Relaxed structures from a DFT study of the reaction O-Zr(C5H5)(NMe2)2* + H2O → O-Zr(C5H5)(NMe2)(OH)* + HNMe2 (co-reactant's ligand exchange; following O-H* + ZrCp(NMe2)3 → O-Zr(C5H5)(NMe2)2* + HNMe2; the grafted Zr is bonded to one O and one OH of the surface) on amorphous HfO2 with 6.7 OH per nm²

They can include metastable forms, forms that only their symmetry keeps from distorting, and reference structures, such as a clean host or a free molecule. Many lattices were held, and may come from another functional. Learned potentials proposed many of the starting structures, and made any amorphous part.

A slab (9 C, 32 H, 28 Hf, 2 N, 64 O and 1 Zr atoms), relaxed in r2SCAN+rVV10 with the first 49 atoms held:
136
Lattice="11.0452 0 0 -0.3012 10.8186 0 0 0 30" pbc="T T F"
H 3.936 6.808 6
O 4.147 7.473 6.655
H 0.503 1.544 7.021
H 2.618 3.776 7.005
O 1.034 0.885 7.479
O 1.971 3.436 7.627
H 6.892 8.544 7.691
O 1.544 9.102 7.87
O 9.528 8.735 8.066
Hf 3.057 7.979 8.209
H 4.377 10.627 8.22
O 2.018 6.307 8.3
O 4.565 9.685 8.312
O 6.901 8.257 8.61
Hf -0.088 9.996 8.559
O 10.165 4.413 8.75
Hf 2.333 1.742 8.914
O 4.261 1.958 8.916
Hf 1.026 4.792 8.981
H 6.879 6.044 8.958
O 9.872 0.572 9.287
O 6.962 5.309 9.578
O 7.571 2.533 9.751
Hf 8.725 8.243 9.782
O 1.72 0.124 9.932
Hf 5.617 9.168 10.042
O 1.548 3.061 10.13
Hf 8.717 4.309 10.109
O 3.958 7.954 10.117
Hf 5.618 2.347 10.356
O 9.403 6.454 10.389
O 10.53 9.066 10.431
O 5.564 0.263 10.567
Hf 8.797 1.012 10.78
O 7.66 9.826 10.836
O 0.983 5.385 10.872
O 5.046 4.194 10.951
O 6.887 7.56 10.973
O 9.74 2.813 11.216
Hf 6.206 5.764 11.69
O 1.466 8.172 11.661
Hf 0.733 10.249 11.7
Hf -0.152 6.857 11.828
Hf 0.517 3.438 11.92
O 7.726 4.499 11.956
O 4.279 2.079 12.061
O 6.846 1.814 12.203
Hf 3.387 7.977 12.179
O 5.192 9.052 12.168
O 9.993 0.159 12.232
O 1.003 1.485 12.339
O 4.178 6.116 12.331
Hf 5.196 0.304 12.633
O 10.28 5.033 12.574
O 2.793 10.163 12.551
Hf 4.024 3.998 12.762
O 9.397 8.115 12.791
Hf 7.366 8.673 12.784
O 2.081 3.89 13.156
O 6.777 6.856 13.509
O 6.696 10.45 13.528
Hf 7.482 3.138 13.6
O 5.772 4.254 13.599
O 0.453 9.911 13.721
O 0.404 6.864 13.882
Hf 10.787 1.062 13.956
O 8.856 1.714 14.188
O -0.08 3.15 14.216
O 3.036 8.118 14.257
O 4.407 0.186 14.502
Hf 10.203 5.148 14.554
Hf 10.153 8.607 14.724
Hf 2.25 10.093 14.729
O 8.28 4.655 14.851
H 5.788 4.891 14.893
O 7.94 8.763 14.925
O 3.185 5.203 15.006
O 1.551 1.23 15.077
O 6.572 1.901 15.11
Hf 1.847 3.327 15.143
Hf 7.932 0.165 15.204
O 3.881 2.865 15.279
Hf 1.903 6.802 15.341
O 9.654 10.53 15.386
Hf 7.415 6.708 15.522
O 9.475 6.84 15.516
O 0.724 5.049 15.806
O 5.853 5.311 15.83
O 0.971 8.608 15.844
Hf 4.926 1.324 16.072
H 5.136 7.719 16.463
O 6.112 10.621 16.615
H 8.465 2.438 16.717
O 3.095 10.676 16.685
Hf 4.16 4.651 16.772
O 6.047 7.803 16.782
H 5.966 9.658 16.766
H 9.613 1.45 17.04
O 8.649 1.539 17.031
O 2.955 6.49 17.13
O 2.317 3.596 17.236
H 9.533 4.916 17.383
H 2.468 10.774 17.409
O 5.028 2.798 17.584
H 1.644 4.192 17.589
H 7.911 4.233 17.712
N 7.983 6.324 17.746
H 9.881 7.304 17.843
C 8.612 5.029 17.982
H 3.056 6.913 17.987
H 8.479 8.376 17.994
C 8.867 7.382 18.259
H 4.033 9.152 18.31
H 5.508 2.896 18.412
O 4.907 5.443 18.468
H 6.479 10.032 18.926
H 8.885 4.897 19.037
Zr 6.154 6.771 19.012
C 4.596 8.874 19.194
H 8.968 7.336 19.359
C 5.896 9.335 19.512
H 5.759 3.865 20.015
C 4.178 7.999 20.225
H 7.488 3.46 20.259
H 3.235 7.471 20.282
N 6.945 5.517 20.498
C 6.653 4.102 20.597
C 6.279 8.743 20.736
C 5.222 7.91 21.173
H 7.209 8.92 21.258
H 8.836 5.335 21.446
C 7.882 5.885 21.536
H 8.125 6.949 21.503
H 6.443 3.816 21.641
H 5.219 7.3 22.065
H 7.485 5.661 22.542

A slab (9 C, 32 H, 28 Hf, 2 N, 64 O and 1 Zr atoms), relaxed in r2SCAN+rVV10 with the first 49 atoms held:
136
Lattice="11.0452 0 0 -0.3012 10.8186 0 0 0 30" pbc="T T F"
H 3.936 6.808 6
O 4.147 7.473 6.655
H 0.503 1.544 7.021
H 2.618 3.776 7.005
O 1.034 0.885 7.479
O 1.971 3.436 7.627
H 6.892 8.544 7.691
O 1.544 9.102 7.87
O 9.528 8.735 8.066
Hf 3.057 7.979 8.209
H 4.377 10.627 8.22
O 2.018 6.307 8.3
O 4.565 9.685 8.312
O 6.901 8.257 8.61
Hf -0.088 9.996 8.559
O 10.165 4.413 8.75
Hf 2.333 1.742 8.914
O 4.261 1.958 8.916
Hf 1.026 4.792 8.981
H 6.879 6.044 8.958
O 9.872 0.572 9.287
O 6.962 5.309 9.578
O 7.571 2.533 9.751
Hf 8.725 8.243 9.782
O 1.72 0.124 9.932
Hf 5.617 9.168 10.042
O 1.548 3.061 10.13
Hf 8.717 4.309 10.109
O 3.958 7.954 10.117
Hf 5.618 2.347 10.356
O 9.403 6.454 10.389
O 10.53 9.066 10.431
O 5.564 0.263 10.567
Hf 8.797 1.012 10.78
O 7.66 9.826 10.836
O 0.983 5.385 10.872
O 5.046 4.194 10.951
O 6.887 7.56 10.973
O 9.74 2.813 11.216
Hf 6.206 5.764 11.69
O 1.466 8.172 11.661
Hf 0.733 10.249 11.7
Hf -0.152 6.857 11.828
Hf 0.517 3.438 11.92
O 7.726 4.499 11.956
O 4.279 2.079 12.061
O 6.846 1.814 12.203
Hf 3.387 7.977 12.179
O 5.192 9.052 12.168
O 9.979 0.169 12.242
O 0.996 1.483 12.336
O 4.177 6.115 12.329
Hf 5.206 0.307 12.636
O 10.277 5.034 12.573
O 2.787 10.163 12.551
Hf 4.025 3.998 12.765
O 9.395 8.115 12.792
Hf 7.366 8.671 12.784
O 2.081 3.895 13.153
O 6.779 6.855 13.51
O 6.708 10.451 13.527
Hf 7.475 3.141 13.598
O 5.776 4.272 13.594
O 0.447 9.906 13.717
O 0.402 6.86 13.882
Hf 10.784 1.062 13.965
O 8.858 1.739 14.235
O -0.078 3.152 14.207
O 3.032 8.109 14.255
O 4.418 0.128 14.507
Hf 10.201 5.146 14.553
Hf 10.147 8.607 14.722
Hf 2.24 10.079 14.727
O 8.283 4.646 14.859
H 5.795 4.905 14.88
O 7.926 8.758 14.933
O 6.519 1.881 15.041
O 3.186 5.208 15
O 1.561 1.23 15.06
Hf 1.841 3.324 15.135
Hf 7.932 0.17 15.208
O 3.884 2.874 15.237
Hf 1.897 6.798 15.341
O 9.641 10.52 15.356
Hf 7.413 6.721 15.526
O 9.472 6.839 15.516
O 0.725 5.042 15.806
O 5.856 5.319 15.823
O 0.971 8.606 15.841
Hf 4.893 1.325 16.036
H 8.766 2.437 16.495
H 5.133 7.761 16.46
O 3.074 10.688 16.686
O 6.13 10.671 16.66
Hf 4.166 4.658 16.755
O 6.04 7.809 16.797
H 5.972 9.713 16.82
O 8.54 1.636 16.997
O 2.957 6.483 17.127
O 2.347 3.572 17.224
H 2.727 0.006 17.385
H 9.565 4.989 17.405
H 7.74 1.877 17.485
O 5.079 2.792 17.556
H 1.665 4.135 17.611
H 7.958 4.27 17.708
N 7.982 6.361 17.756
H 9.864 7.37 17.838
C 8.637 5.079 17.994
H 3.051 6.901 17.987
H 8.447 8.423 17.989
C 8.851 7.437 18.258
H 3.991 9.153 18.323
H 5.315 2.88 18.484
O 4.901 5.425 18.469
Zr 6.137 6.769 19.007
H 6.438 10.03 18.955
H 8.901 4.947 19.051
C 4.556 8.864 19.203
H 8.959 7.399 19.357
C 5.853 9.327 19.532
H 5.765 3.858 20.015
H 7.498 3.466 20.244
C 4.141 7.975 20.223
H 3.199 7.443 20.273
N 6.936 5.517 20.496
C 6.659 4.101 20.592
C 6.236 8.722 20.748
C 5.182 7.879 21.172
H 7.164 8.899 21.274
H 8.835 5.351 21.433
C 7.875 5.889 21.531
H 8.104 6.957 21.504
H 6.463 3.807 21.636
H 5.181 7.258 22.056
H 7.486 5.654 22.537

A slab (9 C, 32 H, 28 Hf, 2 N, 64 O and 1 Zr atoms), relaxed in r2SCAN+rVV10 with the first 49 atoms held:
136
Lattice="11.0452 0 0 -0.3012 10.8186 0 0 0 30" pbc="T T F"
H 3.936 6.808 6
O 4.147 7.473 6.655
H 0.503 1.544 7.021
H 2.618 3.776 7.005
O 1.034 0.885 7.479
O 1.971 3.436 7.627
H 6.892 8.544 7.691
O 1.544 9.102 7.87
O 9.528 8.735 8.066
Hf 3.057 7.979 8.209
H 4.377 10.627 8.22
O 2.018 6.307 8.3
O 4.565 9.685 8.312
O 6.901 8.257 8.61
Hf -0.088 9.996 8.559
O 10.165 4.413 8.75
Hf 2.333 1.742 8.914
O 4.261 1.958 8.916
Hf 1.026 4.792 8.981
H 6.879 6.044 8.958
O 9.872 0.572 9.287
O 6.962 5.309 9.578
O 7.571 2.533 9.751
Hf 8.725 8.243 9.782
O 1.72 0.124 9.932
Hf 5.617 9.168 10.042
O 1.548 3.061 10.13
Hf 8.717 4.309 10.109
O 3.958 7.954 10.117
Hf 5.618 2.347 10.356
O 9.403 6.454 10.389
O 10.53 9.066 10.431
O 5.564 0.263 10.567
Hf 8.797 1.012 10.78
O 7.66 9.826 10.836
O 0.983 5.385 10.872
O 5.046 4.194 10.951
O 6.887 7.56 10.973
O 9.74 2.813 11.216
Hf 6.206 5.764 11.69
O 1.466 8.172 11.661
Hf 0.733 10.249 11.7
Hf -0.152 6.857 11.828
Hf 0.517 3.438 11.92
O 7.726 4.499 11.956
O 4.279 2.079 12.061
O 6.846 1.814 12.203
Hf 3.387 7.977 12.179
O 5.192 9.052 12.168
O 9.98 0.168 12.242
O 0.997 1.483 12.336
O 4.177 6.116 12.33
Hf 5.207 0.307 12.637
O 10.277 5.034 12.573
O 2.787 10.163 12.552
Hf 4.025 3.997 12.765
O 9.395 8.115 12.792
Hf 7.366 8.672 12.784
O 2.081 3.897 13.153
O 6.779 6.856 13.51
O 6.707 10.451 13.528
Hf 7.475 3.141 13.599
O 5.776 4.273 13.594
O 0.448 9.906 13.717
O 0.402 6.861 13.882
Hf 10.784 1.062 13.965
O 8.857 1.738 14.236
O -0.078 3.152 14.207
O 3.033 8.11 14.256
O 4.418 0.13 14.507
Hf 10.201 5.146 14.553
Hf 10.147 8.607 14.723
Hf 2.241 10.079 14.726
O 8.282 4.647 14.858
H 5.794 4.905 14.881
O 7.927 8.758 14.933
O 6.519 1.882 15.043
O 3.185 5.209 15.002
O 1.562 1.23 15.06
Hf 1.841 3.325 15.135
Hf 7.932 0.171 15.209
O 3.883 2.875 15.237
Hf 1.897 6.799 15.341
O 9.641 10.52 15.357
Hf 7.414 6.721 15.525
O 9.473 6.838 15.515
O 0.724 5.042 15.806
O 5.856 5.319 15.824
O 0.97 8.606 15.841
Hf 4.892 1.327 16.037
H 8.779 2.43 16.522
H 5.133 7.763 16.454
O 3.073 10.689 16.685
O 6.129 10.672 16.66
Hf 4.165 4.66 16.756
O 6.039 7.811 16.794
H 5.973 9.713 16.82
O 8.538 1.623 17.007
O 2.953 6.484 17.128
O 2.345 3.573 17.224
H 2.723 0.007 17.382
H 9.568 4.994 17.409
H 7.737 1.864 17.491
O 5.075 2.793 17.557
H 1.663 4.138 17.608
H 7.96 4.274 17.707
N 7.982 6.364 17.754
H 9.861 7.377 17.833
C 8.638 5.083 17.995
H 3.05 6.903 17.988
H 8.443 8.428 17.983
C 8.848 7.443 18.254
H 4.023 9.182 18.305
H 5.319 2.882 18.483
O 4.902 5.432 18.468
Zr 6.136 6.779 19.004
H 6.472 10.034 18.965
H 8.899 4.952 19.053
C 4.575 8.887 19.19
H 8.957 7.407 19.353
C 5.873 9.337 19.535
H 5.76 3.871 20.019
H 3.191 7.48 20.242
C 4.14 8.001 20.203
H 7.492 3.477 20.253
N 6.935 5.529 20.496
C 6.654 4.114 20.597
C 6.236 8.727 20.755
C 5.169 7.892 21.164
H 7.159 8.893 21.293
H 8.835 5.358 21.429
C 7.878 5.901 21.527
H 8.112 6.967 21.498
H 6.456 3.825 21.642
H 5.151 7.27 22.047
H 7.49 5.67 22.535

A slab (9 C, 32 H, 28 Hf, 2 N, 64 O and 1 Zr atoms), relaxed in r2SCAN+rVV10 with the first 49 atoms held:
136
Lattice="11.0452 0 0 -0.3012 10.8186 0 0 0 30" pbc="T T F"
H 3.936 6.808 6
O 4.146 7.474 6.655
H 0.503 1.544 7.021
H 2.618 3.776 7.006
O 1.034 0.885 7.479
O 1.971 3.436 7.627
H 6.892 8.544 7.691
O 1.544 9.102 7.87
O 9.528 8.735 8.066
Hf 3.057 7.979 8.209
H 4.377 10.627 8.22
O 2.018 6.307 8.3
O 4.565 9.685 8.312
O 6.901 8.256 8.61
Hf -0.088 9.996 8.558
O 10.165 4.413 8.75
Hf 2.333 1.742 8.914
O 4.261 1.958 8.916
Hf 1.026 4.792 8.981
H 6.879 6.044 8.958
O 9.872 0.572 9.287
O 6.962 5.309 9.578
O 7.57 2.533 9.751
Hf 8.725 8.243 9.782
O 1.72 0.124 9.932
Hf 5.617 9.168 10.042
O 1.548 3.061 10.13
Hf 8.717 4.309 10.109
O 3.958 7.954 10.117
Hf 5.618 2.347 10.356
O 9.403 6.454 10.39
O 10.53 9.066 10.431
O 5.564 0.263 10.567
Hf 8.797 1.012 10.78
O 7.66 9.826 10.836
O 0.983 5.385 10.872
O 5.046 4.194 10.951
O 6.887 7.56 10.973
O 9.74 2.813 11.216
Hf 6.206 5.764 11.69
O 1.466 8.172 11.661
Hf 0.732 10.249 11.7
Hf -0.152 6.857 11.828
Hf 0.517 3.438 11.92
O 7.726 4.499 11.956
O 4.279 2.08 12.061
O 6.846 1.814 12.203
Hf 3.387 7.977 12.179
O 5.192 9.052 12.168
O 9.992 0.16 12.232
O 1.003 1.485 12.339
O 4.179 6.115 12.332
Hf 5.197 0.304 12.634
O 10.28 5.033 12.573
O 2.793 10.163 12.552
Hf 4.024 3.997 12.762
O 9.397 8.115 12.789
Hf 7.366 8.673 12.784
O 2.08 3.893 13.156
O 6.777 6.855 13.51
O 6.696 10.45 13.528
Hf 7.482 3.137 13.601
O 5.771 4.252 13.601
O 0.452 9.911 13.721
O 0.404 6.863 13.881
Hf 10.787 1.062 13.957
O 8.856 1.715 14.19
O -0.08 3.151 14.216
O 3.036 8.118 14.256
O 4.406 0.191 14.501
Hf 10.205 5.148 14.552
Hf 10.152 8.608 14.724
Hf 2.251 10.094 14.728
O 8.278 4.661 14.845
H 5.788 4.883 14.897
O 7.941 8.763 14.923
O 3.186 5.205 15.01
O 1.551 1.23 15.078
O 6.574 1.902 15.115
Hf 1.848 3.328 15.144
Hf 7.931 0.164 15.205
O 3.88 2.865 15.279
Hf 1.902 6.804 15.342
O 9.654 10.53 15.387
Hf 7.417 6.702 15.517
O 9.476 6.84 15.514
O 0.724 5.05 15.807
O 5.855 5.302 15.835
O 0.97 8.609 15.844
Hf 4.925 1.325 16.073
H 5.141 7.703 16.461
O 6.107 10.616 16.609
O 3.097 10.672 16.685
H 8.459 2.424 16.753
Hf 4.158 4.655 16.777
O 6.052 7.793 16.779
H 5.962 9.653 16.758
O 8.647 1.517 17.044
H 9.61 1.431 17.054
O 2.952 6.496 17.131
O 2.316 3.597 17.237
H 9.491 4.836 17.364
H 2.468 10.767 17.408
O 5.025 2.8 17.587
H 1.642 4.192 17.588
H 7.847 4.207 17.688
N 7.992 6.294 17.745
H 9.927 7.196 17.837
C 8.576 4.975 17.967
H 3.051 6.917 17.989
H 8.57 8.323 17.998
C 8.919 7.314 18.258
H 4.13 9.201 18.349
H 5.496 2.889 18.42
O 4.896 5.456 18.476
H 6.624 9.999 18.884
H 8.847 4.822 19.02
Zr 6.175 6.758 19.016
C 4.709 8.915 19.22
H 9.022 7.262 19.357
C 6.034 9.33 19.495
H 5.693 3.867 20.037
H 7.413 3.412 20.254
C 4.288 8.068 20.273
H 3.326 7.579 20.363
N 6.934 5.484 20.503
C 6.603 4.077 20.605
C 6.428 8.739 20.715
C 5.354 7.951 21.193
H 7.38 8.888 21.208
H 8.835 5.248 21.419
C 7.896 5.819 21.53
H 8.16 6.878 21.507
H 6.404 3.797 21.652
H 5.353 7.355 22.094
H 7.509 5.59 22.538

A slab (7 C, 25 H, 28 Hf, 1 N, 64 O and 1 Zr atoms), relaxed in r2SCAN+rVV10 with the first 49 atoms held:
126
Lattice="11.0452 0 0 -0.3012 10.8186 0 0 0 30" pbc="T T F"
H 3.936 6.808 6
O 4.147 7.473 6.655
H 0.503 1.544 7.021
H 2.618 3.776 7.005
O 1.034 0.885 7.479
O 1.971 3.436 7.627
H 6.892 8.544 7.691
O 1.544 9.102 7.87
O 9.528 8.735 8.066
Hf 3.057 7.979 8.209
H 4.377 10.627 8.22
O 2.018 6.307 8.3
O 4.565 9.685 8.312
O 6.901 8.257 8.61
Hf -0.088 9.996 8.559
O 10.165 4.413 8.75
Hf 2.333 1.742 8.914
O 4.261 1.958 8.916
Hf 1.026 4.792 8.981
H 6.879 6.044 8.958
O 9.872 0.572 9.287
O 6.962 5.309 9.578
O 7.571 2.533 9.751
Hf 8.725 8.243 9.782
O 1.72 0.124 9.932
Hf 5.617 9.168 10.042
O 1.548 3.061 10.13
Hf 8.717 4.309 10.109
O 3.958 7.954 10.117
Hf 5.618 2.347 10.356
O 9.403 6.454 10.389
O 10.53 9.066 10.431
O 5.564 0.263 10.567
Hf 8.797 1.012 10.78
O 7.66 9.826 10.836
O 0.983 5.385 10.872
O 5.046 4.194 10.951
O 6.887 7.56 10.973
O 9.74 2.813 11.216
Hf 6.206 5.764 11.69
O 1.466 8.172 11.661
Hf 0.733 10.249 11.7
Hf -0.152 6.857 11.828
Hf 0.517 3.438 11.92
O 7.726 4.499 11.956
O 4.279 2.079 12.061
O 6.846 1.814 12.203
Hf 3.387 7.977 12.179
O 5.192 9.052 12.168
O 9.968 0.166 12.257
O 0.989 1.477 12.336
O 4.176 6.115 12.329
Hf 5.169 0.303 12.632
O 10.281 5.033 12.572
O 2.798 10.174 12.557
Hf 4.023 4.003 12.759
O 9.405 8.109 12.786
Hf 7.376 8.665 12.76
O 2.085 3.877 13.153
O 6.768 6.855 13.489
O 6.701 10.447 13.484
Hf 7.48 3.141 13.61
O 5.769 4.246 13.601
O 0.455 9.914 13.724
O 0.412 6.859 13.879
Hf 10.79 1.065 13.979
O -0.07 3.154 14.206
O 8.861 1.735 14.251
O 3.039 8.113 14.251
O 4.441 0.151 14.529
Hf 10.209 5.15 14.553
Hf 10.157 8.612 14.729
Hf 2.255 10.092 14.745
O 8.271 4.702 14.822
H 5.771 4.9 14.894
O 7.93 8.756 14.885
O 3.179 5.189 15.003
Hf 7.909 0.144 15.132
O 1.57 1.224 15.069
O 6.567 1.873 15.09
Hf 1.849 3.331 15.149
O 3.886 2.854 15.294
Hf 1.907 6.799 15.34
O 9.623 10.527 15.383
Hf 7.423 6.714 15.478
O 9.495 6.848 15.521
O 0.725 5.049 15.813
O 5.838 5.328 15.822
O 0.985 8.616 15.837
Hf 4.933 1.334 16.088
H 5.125 7.734 16.453
O 3.121 10.673 16.706
O 6.228 10.695 16.689
Hf 4.165 4.651 16.785
O 6.04 7.79 16.765
H 6.08 9.742 16.884
O 2.971 6.504 17.119
O 2.328 3.591 17.239
H 2.496 10.775 17.431
O 5.05 2.809 17.595
H 1.648 4.163 17.616
O 7.934 6.501 17.567
H 8.724 6.007 17.799
H 3.068 6.916 17.982
H 5.575 2.955 18.388
O 4.882 5.438 18.49
H 4.381 9.331 18.547
Zr 6.282 6.682 18.885
H 6.955 9.858 19.098
C 4.957 8.899 19.357
C 6.318 9.174 19.646
H 9.171 6.392 19.948
N 7.363 5.311 20.035
H 9.361 4.671 20.342
C 4.496 7.954 20.301
H 3.502 7.529 20.352
H 5.727 4.069 20.454
C 8.712 5.553 20.486
H 7.318 3.284 20.642
C 6.76 4.228 20.776
C 6.692 8.397 20.763
C 5.568 7.633 21.163
H 7.671 8.371 21.224
H 8.757 5.803 21.563
H 6.739 4.423 21.864
H 5.542 6.922 21.978

A slab (7 C, 25 H, 28 Hf, 1 N, 64 O and 1 Zr atoms), relaxed in r2SCAN+rVV10 with the first 49 atoms held:
126
Lattice="11.0452 0 0 -0.3012 10.8186 0 0 0 30" pbc="T T F"
H 3.936 6.808 6
O 4.147 7.473 6.655
H 0.503 1.544 7.021
H 2.618 3.776 7.005
O 1.034 0.885 7.479
O 1.971 3.436 7.627
H 6.892 8.544 7.691
O 1.544 9.102 7.87
O 9.528 8.735 8.066
Hf 3.057 7.979 8.209
H 4.377 10.627 8.22
O 2.018 6.307 8.3
O 4.565 9.685 8.312
O 6.901 8.257 8.61
Hf -0.088 9.996 8.559
O 10.165 4.413 8.75
Hf 2.333 1.742 8.914
O 4.261 1.958 8.916
Hf 1.026 4.792 8.981
H 6.879 6.044 8.958
O 9.872 0.572 9.287
O 6.962 5.309 9.578
O 7.571 2.533 9.751
Hf 8.725 8.243 9.782
O 1.72 0.124 9.932
Hf 5.617 9.168 10.042
O 1.548 3.061 10.13
Hf 8.717 4.309 10.109
O 3.958 7.954 10.117
Hf 5.618 2.347 10.356
O 9.403 6.454 10.389
O 10.53 9.066 10.431
O 5.564 0.263 10.567
Hf 8.797 1.012 10.78
O 7.66 9.826 10.836
O 0.983 5.385 10.872
O 5.046 4.194 10.951
O 6.887 7.56 10.973
O 9.74 2.813 11.216
Hf 6.206 5.764 11.69
O 1.466 8.172 11.661
Hf 0.733 10.249 11.7
Hf -0.152 6.857 11.828
Hf 0.517 3.438 11.92
O 7.726 4.499 11.956
O 4.279 2.079 12.061
O 6.846 1.814 12.203
Hf 3.387 7.977 12.179
O 5.192 9.052 12.168
O 9.97 0.167 12.256
O 0.992 1.478 12.337
O 4.176 6.115 12.329
Hf 5.169 0.303 12.63
O 10.281 5.034 12.573
O 2.796 10.174 12.556
Hf 4.025 4 12.764
O 9.404 8.109 12.787
Hf 7.376 8.668 12.759
O 2.084 3.89 13.151
O 6.766 6.859 13.488
O 6.702 10.45 13.481
Hf 7.485 3.143 13.607
O 5.776 4.252 13.594
O 0.453 9.914 13.724
O 0.406 6.862 13.883
Hf 10.792 1.067 13.979
O 8.863 1.737 14.249
O -0.068 3.156 14.205
O 3.036 8.115 14.252
O 4.444 0.139 14.527
Hf 10.208 5.151 14.555
Hf 10.155 8.612 14.73
Hf 2.253 10.092 14.745
O 8.272 4.703 14.82
H 5.781 4.892 14.889
O 7.929 8.759 14.884
O 3.183 5.202 15.008
Hf 7.909 0.147 15.13
O 1.571 1.226 15.069
O 6.57 1.879 15.09
Hf 1.854 3.333 15.144
O 3.891 2.856 15.254
Hf 1.904 6.8 15.342
O 9.623 10.529 15.383
Hf 7.414 6.718 15.475
O 9.49 6.85 15.533
O 0.725 5.049 15.813
O 5.849 5.318 15.819
O 0.982 8.619 15.839
Hf 4.926 1.342 16.072
H 5.094 7.734 16.41
O 6.003 7.803 16.736
O 3.115 10.683 16.705
O 6.218 10.691 16.676
Hf 4.172 4.67 16.793
H 6.059 9.734 16.844
O 2.951 6.502 17.133
O 2.336 3.591 17.23
H 2.479 10.809 17.418
O 5.018 2.802 17.59
H 1.651 4.165 17.596
O 7.906 6.544 17.569
H 8.784 6.248 17.822
H 3.059 6.929 17.986
H 5.461 2.929 18.434
H 7.353 4.219 18.488
O 4.93 5.456 18.457
H 4.297 9.282 18.474
Zr 6.273 6.776 18.908
H 6.832 9.932 19.055
C 4.872 8.897 19.309
H 8.768 4.039 19.535
C 7.683 4.249 19.532
C 6.216 9.241 19.615
H 7.201 3.408 20.066
N 7.371 5.518 20.163
H 3.454 7.501 20.322
C 4.429 7.97 20.277
C 6.601 8.512 20.758
C 5.5 7.711 21.159
H 7.572 8.55 21.234
C 7.858 5.506 21.521
H 8.941 5.303 21.562
H 7.685 6.459 22.021
H 5.477 7.024 21.993
H 7.369 4.719 22.121

A slab (7 C, 25 H, 28 Hf, 1 N, 64 O and 1 Zr atoms), relaxed in r2SCAN+rVV10 with the first 49 atoms held:
126
Lattice="11.0452 0 0 -0.3012 10.8186 0 0 0 30" pbc="T T F"
H 3.936 6.808 6
O 4.147 7.473 6.655
H 0.503 1.544 7.021
H 2.618 3.776 7.005
O 1.034 0.885 7.479
O 1.971 3.436 7.627
H 6.892 8.544 7.691
O 1.544 9.102 7.87
O 9.528 8.735 8.066
Hf 3.057 7.979 8.209
H 4.377 10.627 8.22
O 2.018 6.307 8.3
O 4.565 9.685 8.312
O 6.901 8.257 8.61
Hf -0.088 9.996 8.559
O 10.165 4.413 8.75
Hf 2.333 1.742 8.914
O 4.261 1.958 8.916
Hf 1.026 4.792 8.981
H 6.879 6.044 8.958
O 9.872 0.572 9.287
O 6.962 5.309 9.578
O 7.571 2.533 9.751
Hf 8.725 8.243 9.782
O 1.72 0.124 9.932
Hf 5.617 9.168 10.042
O 1.548 3.061 10.13
Hf 8.717 4.309 10.109
O 3.958 7.954 10.117
Hf 5.618 2.347 10.356
O 9.403 6.454 10.389
O 10.53 9.066 10.431
O 5.564 0.263 10.567
Hf 8.797 1.012 10.78
O 7.66 9.826 10.836
O 0.983 5.385 10.872
O 5.046 4.194 10.951
O 6.887 7.56 10.973
O 9.74 2.813 11.216
Hf 6.206 5.764 11.69
O 1.466 8.172 11.661
Hf 0.733 10.249 11.7
Hf -0.152 6.857 11.828
Hf 0.517 3.438 11.92
O 7.726 4.499 11.956
O 4.279 2.079 12.061
O 6.846 1.814 12.203
Hf 3.387 7.977 12.179
O 5.192 9.052 12.168
O 9.985 0.175 12.248
O 1.01 1.493 12.352
O 4.192 6.133 12.352
Hf 5.146 0.298 12.64
O 10.277 5.045 12.571
O 2.794 10.193 12.557
Hf 4.034 3.955 12.818
O 9.411 8.127 12.808
Hf 7.383 8.673 12.757
O 2.062 4.029 13.131
O 6.831 6.846 13.478
O 6.718 10.461 13.468
Hf 7.476 3.16 13.572
O 5.801 4.33 13.61
O 0.459 9.93 13.732
O 0.414 6.869 13.893
Hf 10.786 1.071 13.98
O -0.059 3.165 14.178
O 8.862 1.754 14.255
O 3.012 8.13 14.254
O 4.488 0.089 14.544
Hf 10.252 5.166 14.552
Hf 10.17 8.639 14.744
O 3.834 2.792 14.809
O 8.303 4.704 14.79
Hf 2.28 10.122 14.755
H 5.66 5.107 14.886
O 7.887 8.744 14.918
Hf 7.867 0.186 15.123
O 1.536 1.233 15.092
O 6.574 1.924 15.05
Hf 1.868 3.335 15.085
O 3.197 5.228 15.105
Hf 7.506 6.654 15.416
Hf 1.908 6.823 15.364
O 9.583 10.536 15.381
O 9.533 6.869 15.566
O 0.743 5.037 15.812
O 5.748 5.566 15.8
O 0.981 8.65 15.854
Hf 4.871 1.546 16.009
O 3.417 0.03 16.705
O 6.48 0.016 16.726
H 8.024 4.504 16.883
Hf 4.158 4.811 16.893
H 5.751 9.988 16.911
O 2.389 3.569 17.18
O 6.823 7.627 17.23
O 5.035 3.043 17.333
O 8.021 5.373 17.304
O 2.789 6.521 17.253
H 7.206 8.501 17.343
H 2.758 0.226 17.38
H 1.657 4.148 17.445
H 2.92 7.087 18.017
H 8.741 3.282 18.456
H 6.307 3.449 18.475
O 4.973 5.694 18.552
Zr 6.81 6.1 18.778
H 7.938 1.925 19.283
C 8.126 3.005 19.313
N 6.865 3.758 19.305
H 8.199 8.977 19.404
H 9.724 6.852 19.985
C 7.894 8.12 19.992
H 8.692 3.231 20.221
C 8.705 7.011 20.311
H 5.846 2.285 20.446
H 5.071 3.884 20.388
C 6.028 3.366 20.452
H 5.773 8.598 20.504
C 6.617 7.925 20.579
C 7.923 6.117 21.081
C 6.637 6.69 21.259
H 6.525 3.629 21.389
H 8.262 5.175 21.49
H 5.811 6.247 21.799
